At the HSE06 level, RaPo (space group Fm-3m) shows a computed min. direct gap of 2.21 eV, a computed band gap with SOC of 1.40 eV and a computed minimum direct band gap with spin-orbit coupling of 1.40 eV.
According to HSE06, Nd5Pm3N8 (space group R-3m) (remark: 4f levels left out) has a computed min. direct gap of 0.59 eV.
According to HSE06, RbCuF4 (space group P21/c) has a computed min. direct gap of 3.31 eV and a computed band gap with SOC of 3.07 eV.
According to HSE06, Mn2FeCr3O8 (space group R-3m) has a computed min. direct gap of 3.05 eV.